First-principles data

- Sc₃S₄ [I4/mmm, No. 139]: DFT (r2SCAN) (ρλ)_max (worst transport axis) 28.0 ×10⁻¹⁶ Ω m²
- Hf₄AgZn [P4/mmm, No. 123]: DFT (r2SCAN) elastic shear modulus 64.3 GPa, elastic modulus (E) 164 GPa, Poisson ratio (ν) 0.27, calculated density 12.3 g/cm^3, B 119 GPa, Ranganathan–Ostoja-Starzewski anisotropy index 1.0